Computed values

orthorhombic titanium disilicide (Cmcm), vacancy-mediated migration of gold, on the Si site, paired with a V_Si, axes a < c < b, rich limits from the pure elements or spontaneous vacancy formation, competing phases ignored by RPBE on r2SCAN geometries (remark: the same calculation in r2SCAN missed its lab check; diffusion in real samples may be far faster) => E_a for diffusion, equilibrium c_v, Ti-rich 1.08 eV, E_a for diffusion, equilibrium c_v, Si-rich 1.77 eV
the reaction Rh(acac)(CO)2* → Rh(CH3C(O)CHC(CH2)O)(CO)2* + H* on Rh(211) precovered with 7.3 CO per nm², 1.78 nm² cell, acac: acetylacetonate by optB88-vdW//rev-vdW-DF2 (remark: the same calculation in rev-vdW-DF2 missed its lab check on clean surfaces' barriers; the barrier may be too high, as the path starts above the reactants' lowest state) => E_a from the adsorbed reactant 0.77 eV, apparent activation energy relative to the gas-phase reactant -1.63 eV
amorphous indium gallium oxide with an atomic In:Ga ratio of 1:2, O atom (bonded to 2 In and 1 Ga at 1.84 to 2.16 Å), quenched structure 7, no defects by r²SCAN (remark: such values missed their lab check; a learned potential made the glass) => oxygen-17 quadrupolar coupling C_Q 5.75 MHz, quadrupolar asymmetry 0.27
amorphous Ga-Zn oxide (Ga:Zn = 5:1), O atom (neighbours Ga at 1.84 Å (which has 4 O), Ga at 1.87 Å (4 O), Ga at 1.93 Å (5 O)), defect-free, quenched sample 2, 1 eV broadening, energy scale calibrated to ZnO's measured peak by r2SCAN with half a core hole (remark: not checked against measurements; a learned potential made the glass) => O K-edge absorption intensity at the top of peak 1 of 3 (as a cross section) 1.21 Mb, cross section at the 2nd of 3 maxima in the O K-edge NEXAFS 1.01 Mb, O K-edge XAS peak height (absolute cross section, 3rd of 3 peaks) 0.53 Mb
bare GaN(10-10), reaction SiH3(NiPr2) → SiH3* + NiPr2* (dissociative adsorption), in-plane supercell area of 0.99 nm² by HSE06-D3(BJ)//r2SCAN+rVV10 (remark: not checked against measurements) => E_ads before reaction (negative = bound) -1.54 eV
Ga dangling bond with two Sb and one O back-bond near the Al2O3/Ga-terminated GaSb(001) interface, 0.2 Å into the GaSb from interface 1, the upper cation-terminated (001) face of GaSb against Al2O3, total charge 0, reaction: Ga• + H2O → Ga-OH + H by LC-ωPBE + transition-state theory with a kT/h prefactor (remark: one path at one site in one model; the released atom ends up bonded, not free; more than one step, with one saddle converged; the products have a lower arrangement; not checked against measurements) => log10 of the ZPE-corrected reverse rate constant in s⁻¹ at 125 °C 0.1, log10 of the ZPE-corrected reverse rate constant in s⁻¹ at 400 °C 5.6
α-cristobalite SiO2(101) surface with 4.9 single silanol groups/nm², reaction O-H* + Nb(NtBu)(NEt2)3 → O-Nb(NtBu)(NEt2)2* + HNEt2 (first ligand exchange), in-plane supercell area of 1.63 nm² by HSE06-D3(BJ)//r2SCAN+rVV10 with a ωB97M-V cluster correction (remark: r2SCAN+rVV10 missed its lab check on barriers; no saddle was found; the barrier from the intact adsorbed state is unknown) => overall kinetic barrier (largest E_later − E_earlier over all pairs of states, counting desorption) 0.41 eV
diffusion of Cl in the plane of the coincidence interface of Rh(111) with Si-terminated 3C-SiC(111), 4:3 supercell match, relative rotation 30°, with the strain (0.7% and 0.7%) applied to SiC by RPBE (remark: the same calculation in r2SCAN missed its lab check; an idealized interface; may depend on the cell's width) => activation energy difference relative to bulk diffusion, along the easiest direction -0.25 eV, Q_gb,min − Q_bulk + E_seg -1.33 eV
amorphous InGaZnO_x (In/Ga/Zn molar ratio 1/2/1), O atom (neighbours Ga at 1.80 Å (which has 4 O), Ga at 1.97 Å (5 O), Zn at 2.03 Å (4 O), Zn at 2.49 Å (5 O); 2.17 Å from the defect) at an O vacancy (charge +2; the missing O was bonded to 2 Ga and 2 Zn; nearest metals Ga at 2.1 Å, Zn at 2.2 Å, Zn at 2.5 Å, Ga at 2.6 Å and Ga at 3.4 Å) by r2SCAN ΔSCF (remark: not checked against measurements; a learned potential made the glass; without the cell's charged background, about 0.2 eV higher per unit of positive charge) => core-electron binding energy shift ΔCEBE of O 1s from the O mean in the defect-free film 0.43 eV
interstitial hydrogen near the interface between Si3N4 and Si(111), 5.4 Å from interface 1 on the amorphous Si3N4 side, Fermi level at the Si VBM, H2 molecules as reference, 1 N neighbours (q = +1), 1 Si neighbours (q = -1) by HISS (remark: one site in one model; not checked against measurements) => formation energy, charge state +1 -0.11 eV
isolated Co adatom at the B-type step (triangular microfacet) on Ti(0001) by r2SCAN+rVV10 (remark: this method missed its lab check on metal adatoms) => adatom adsorption energy at the lower step edge, referenced to the isolated atom (negative if bound) -4.930 eV
polar orthorhombic (Pca21) ZrO2 with Mg on 6.25% of the cation sites and compensating vacancies on 3.12% of the O sites, clamped to the polar phase's (001) plane at 0% biaxial strain, in its own lowest orientation, one quasi-random Zr30Mg2O62 cell by r2SCAN+rVV10 (remark: the best-oriented polar phase is strongly distorted) => cell volume normalized per cation site 33.70 Å^3, σ_∥ (mean in-plane stress, tensile positive) -0.6 GPa
aminated monoclinic HfO2(001), with 3.8 bridging NH2 and 3.8 bridging OH per nm², band of the Hf-N stretch of NH2 bonded to two Hf (one mode per cell) at the reacting site after the step N-H* + MoO2Cl2 → N-MoO2Cl* + HCl, 1.1 nm² cell by PBEsol (remark: not checked against measurements; the product may have lower forms; less sure, as it couples to atoms that were held; rough, from few k-points) => per-cell infrared absorption intensity summed over x and y in the surface plane 72 km/mol
amorphous InGaZnO_x (In/Ga/Zn molar ratio 2/1/3), In atom (with a share of the trapped electrons; neighbours O at 2.12, 2.14, 2.14 and 2.25 Å; nearest metal In at 3.18 Å; 2.01 Å from the defect) at an O vacancy (charge 0; the missing O was bonded to 3 In; nearest metals In at 1.9 Å, In at 2.0 Å, In at 2.6 Å, Ga at 2.7 Å and Ga at 3.2 Å) by LAK on r2SCAN geometries (remark: such values missed their lab check, which had only other elements; a learned potential made the glass; the sign means little, as η is near 1) => quadrupole coupling constant C_Q of ¹¹⁵In 83 MHz, quadrupolar asymmetry 0.73
bixbyite In2O3 (Ia-3), N on O's site next to N on O's site, charge +2, C2 symmetry by PBEsol at r2SCAN's lattice => nitrogen–nitrogen bond distance in the defect centre 1.290 angstrom
an extra Y atom in amorphous W50Si20N30, relaxed from the largest voids, mean over sites by PBEsol on r2SCAN geometries (remark: not checked against measurements; a learned potential made the glass; an estimate, as the glass settled further at some sites) => solution energy referenced to bulk Y -1.49 eV
hydroxylated α-Al2O3(0001) surface with 15.3 bridging OH groups per nm², N atom (in a molecule with no bond to the surface; bonded to H, C and N; donating an H bond to O) of intact adsorbed 1,2,4-triazole, surface coverage 0.73 nm⁻² by PBEsol ΔSCF on r2SCAN+rVV10 geometries => N 1s core-level binding energy (CLBE, from the surface's pre-adsorption vacuum level, aligned to one measured peak) 405.49 eV
amorphous InGaZnO_x (In/Ga/Zn molar ratio 1/3/6), Zn atom (bonded to 3 O; 3.34 Å from the defect) at an O vacancy with one H 2.9 Å away (charge -1; as H on metal; the missing O was bonded to 1 Ga and 2 Zn; the metals nearest to the vacant site are Ga at 1.5 Å, Zn at 1.7 Å, Zn at 1.8 Å, Zn at 2.7 Å and Ga at 3.3 Å) by HSE06 on r2SCAN geometries (remark: such values missed their lab check; a learned potential made the glass; metals trap two of the electrons, and in HSE06 such forms are almost never as stable as charge +1) => nuclear quadrupole coupling constant C_Q of ⁶⁷Zn 56.9 MHz
bare m-ZrO2(-111) surface, surface Zr atom (bonded to 6 O and H; 0.9 Å below the adsorbate-free surface's top heavy atom) beside intact adsorbed SiH2Cl2, surface coverage 0.75 nm⁻² by r2SCAN on r2SCAN+rVV10 geometries (remark: at best metastable, as a reacted form is lower) => Bader atomic charge q(Zr) in the electronic ground state 2.62 e, Bader atomic charge q(Zr) in the core-hole final state, hole charge counted 2.62 e
reaction Ni(CH2CHCH2)2* → Ni(CH2CHCH2)* + CH2CHCH2* on Ni-terminated δ-Ni2Si(100) (axes b < a < c) precovered with 2.9 N(CH3)2 per nm², in-plane cell area 1.05 nm² by harmonic transition-state theory on rev-vdW-DF2 (remark: this method missed its lab check on clean surfaces' barriers; the layer rearranges into a higher form than its reference, and a lower one may exist; an adsorbed state may be short-lived; DFT didn't follow the whole path; may be too fast, as any rise to the separated fragments isn't counted) => lg(k_fwd/s⁻¹) at 200 °C 9.5, lg(k_fwd/s⁻¹) at 300 °C 10.1, lg(k_fwd/s⁻¹) at 400 °C 10.5
aqueous cleavage of the Si-Sb bond of SiF3-SbH2 (a cluster model of antimony-doped silicon) by F⁻, 3 additional explicit waters, etchant concentration 1 mol/L, associative mechanism, alternative to the lowest-energy path located by ωB97M-V/C-PCM//B3LYP-D4 (remark: this method missed its lab check; rough, as a constrained structure stands in for a saddle) => Gibbs free energy barrier at 25 °C (largest rise from the reactants or any preceding minimum) 43.0 kJ/mol
bare Ru(0001), ordered monolayer of the phosphonic acid C7H9O3P (R-PO(OH)2 → RPO3H* + ½ H2, R = benzyl), 4.54 molecules per nm², 2 per cell by optB88-vdW on rev-vdW-DF2 geometries (remark: not checked against measurements) => reaction energy per molecule relative to the uncoated surface and gas-phase molecules (negative = favorable) -2.48 eV
amorphous InGaZnO4 of low density (5.53 g/cm³), O atom (of a hydroxyl; neighbours In at 2.18 Å (which has 6 O), In at 2.25 Å (6 O); H at 0.967 Å; 0.97 Å from the defect) at interstitial H (charge +1; as a hydroxyl; nearest metals In at 2.7 Å, In at 2.8 Å, In at 3.0 Å, Ga at 3.2 Å and Ga at 3.3 Å), 1 eV broadening, energy scale calibrated to ZnO's measured peak by LAK with a full core hole on r2SCAN geometries (remark: not checked against measurements; a learned potential made the glass; includes a lasting rearrangement of the glass) => O K-edge absorption intensity at the top of peak 1 of 3 (as a cross section) 1.51 Mb, cross section at the 2nd of 3 maxima in the O K-edge NEXAFS 0.72 Mb, O K-edge XAS peak height (absolute cross section, 3rd of 3 peaks) 0.71 Mb
wurtzite aluminum nitride (P63mc), vanadium substitutional on aluminum, charge +1, spin 1/2, about Cs symmetry, nucleus: N with 1 V at 1.91 Å and 3 Al at 1.92 to 1.93 Å, 1.91 Å from the atom with the most spin, mean of 3 alike by r2SCAN on HSE06 geometries (remark: sensitive to the k-mesh) => quadrupolar coupling constant C_Q for nitrogen-14 -0.45 MHz, Voronoi atomic spin population ρ 0.007 electrons
rutile germania (P42/mnm), silicon–vacancy defect pair (Si_Ge–V_O), charge +1, spin 1/2, about C2v symmetry, nucleus: Ge with 6 O at 1.88 to 1.93 Å, 3.41 Å from the atom with the most spin by PBEsol on HSE06 geometries (remark: this charge is never the stable one; the isotropic part lacks core polarization) => isotropic ⁷³Ge hyperfine constant -50.8 MHz, uniaxial part (A∥ − A_iso)/2 of the Ge-73 hyperfine tensor -1.33 MHz
atomic N adsorbed on bare monoclinic WO3(001), coverage of 0.92 nm⁻² by r2SCAN+rVV10 (remark: at best metastable, as a reacted form is lower in r2SCAN+rVV10) => net Bader charge of the adsorbate -0.11 e, vacuum energy level shift on adsorption 0.04 eV, absolute value of the Hirshfeld magnetic moment on the adsorbate 0.47 Bohr magnetons
AlSb:Te (F-43m, N_Te = 5.4×10²⁰ cm⁻³, 3.12% of Sb sites), periodic dopant array, charge state q = 0, cell fixed to the undoped r2SCAN+rVV10 lattice, no SOC by TASK on r2SCAN geometries (remark: the same calculation in HSE06 missed its lab check; the sampled k-points may miss some valleys) => conductivity effective mass of the undoped host with an equal electron concentration in jellium 0.400 m_0, unscreened free-carrier plasma energy of the undoped crystal with as many electrons and a uniform neutralising background 1.36 eV
SiHCl3* → SiCl3* + H* on I-precovered, Si-terminated TaSi2(10-12) (6.5 I/nm²), in-plane cell area 1.53 nm² by r2SCAN+rVV10//rev-vdW-DF2 (remark: the same calculation in rev-vdW-DF2 missed its lab check on clean surfaces' barriers; the barrier may be too high, as the path starts above the reactants' lowest state; the surface itself rearranges; the layer rearranges into a higher form than its reference, and a lower one may exist; the search may have missed a lower arrangement of the layer) => apparent activation energy relative to the gas-phase reactant 2.83 eV
amorphous Si3N4 with 4.3 NH2 and 4.3 NH per nm², etch step (*N)2Si(OH)2 + H2O(g) → (*N)Si(OH)3 + *NH (H2O breaking the Si-N back bond, with a neighbouring group of the surface as the proton's relay; once the site has reacted with 1 H2O), at the Si that starts bonded to O at 1.65, O at 1.66, N at 1.74 and N at 1.74 Å, whose 1.74 Å bond breaks, 1.16 nm² cell by HSE06-D3(BJ)//r2SCAN+rVV10 (remark: not checked against measurements; its edge-sharing tetrahedra may be unusually reactive; one patch of a glass that a learned potential made; one site of one small amorphous model; the surface is metastable, as it has a lower form) => relative energy of the product (separated reactants = 0) -0.94 eV
amorphous InGaZnO_x (In/Ga/Zn molar ratio 1/1/4), O atom (bonded to 2 In and 2 Zn; 2.65 Å from the defect) at an O vacancy with one H 3.6 Å away (charge -1; as H on metal; the missing O was bonded to 2 In and 2 Zn; the metals nearest to the vacant site are In at 1.8 Å, In at 2.1 Å, Zn at 2.3 Å, Zn at 2.4 Å and In at 3.5 Å) by r²SCAN (remark: such values missed their lab check; a learned potential made the glass; it may ionize in a larger cell; metals trap two of the electrons, and in HSE06 such forms are almost never as stable as charge +1) => oxygen-17 quadrupolar coupling C_Q -1.56 MHz, quadrupolar asymmetry 0.78
amorphous InGaZnO_x (In/Ga/Zn molar ratio 3/2/1), In atom (bonded to 6 O; 3.41 Å from the defect) at interstitial H (charge +1; as a hydroxyl; nearest metals Ga at 2.4 Å, In at 2.6 Å, Ga at 2.7 Å, Ga at 3.1 Å and Ga at 3.2 Å) by r²SCAN (remark: not checked against measurements; a learned potential made the glass; includes a lasting rearrangement of the glass; without the cell's charged background, about 0.2 eV higher per unit of positive charge; with the core hole its sign may differ) => initial-state In 1s core-level binding energy shift relative to the In average in the defect-free film 0.11 eV, initial-state In 1s core-level binding energy shift relative to the same atom in the defect-free structure 0.14 eV
Al(CH3)3I_ads + MoO2I_ads → Al(CH3)2I_ads + MoO2(CH3)I_ads over Mo(111) by harmonic transition-state theory on optB88-vdW//rev-vdW-DF2 (remark: the same calculation in rev-vdW-DF2 missed its lab check on barriers; a pose with a barely broken bond is lower; the path may rise further; only an estimate, as no saddle converged) => log10 of the forward rate constant in s⁻¹ at 200 °C, per site at unit coverages 1.4, log10 of the forward rate constant in s⁻¹ at 300 °C, per site at unit coverages 3.4, log10 of the forward rate constant in s⁻¹ at 400 °C, per site at unit coverages 4.8